Simulation summary

With r2SCAN meta-GGA, we obtain for the tin-boron pair (SnC–BC) in carbon (space group Fd-3m) (charge 0, C3v symmetry, atom: the defect's B, with 3 C and 1 Sn as neighbours) a single-atom (Einstein) wavenumber (stiffest axis, with all other atoms held) of 1038 cm-1, a single-atom (Einstein) wavenumber (middle axis, with all other atoms held) of 1027 cm-1 and a single-atom (Einstein) wavenumber (softest axis, with all other atoms held) of 1019 cm-1.